LiTlTiF6 in P312, -1.5% biaxial strain in the (0001) plane by SevenNet-0 (machine-learned potential) => energy relative to the unstrained cell 1.140 meV/atom, mean in-plane stress, positive in tension -0.732 GPa
Cu2HgTiS4 in I-42m, +2.25% uniaxial strain along [100] by WC => energy relative to the unstrained cell 1.098 meV/atom, uniaxial stress, positive in tension 0.781 GPa
Br<sub>3</sub>Np in P6<sub>3</sub>/m by GGA-PBEsol => formation energy -1.39 eV/atom; vs measured: formation enthalpy = -725 kJ/mol (hexagonal, 298 K)
K<sub>2</sub>MnS<sub>2</sub> in Ibam, -0.75% uniaxial strain along [100] by LAK => calculated band gap 2.21 eV